Simulation summary

[PBEsol ΔSCF on r2SCAN+rVV10 geometries] clean (-111)-oriented monoclinic HfO2 surface, surface Hf atom (bonded to 6 O, and to F of the adsorbate; 1.1 Å below the adsorbate-free surface's top heavy atom) beside intact adsorbed ClF3, adsorbed at a surface density of 0.76 × 10¹⁴ per cm² (remark: its lab check passed, but had no case like this; at best metastable, as a reacted form is lower; less sure for a transition metal in a compound): core-level Hf 4f7/2 binding-energy shift (relative to the substrate's own line) = 0.26 eV